Simulation summary

crystal	space group	functional	calculated bandgap energy [eV]
orthorhombic VTi3O8	C222	hybrid DFT (HSE06)	2.36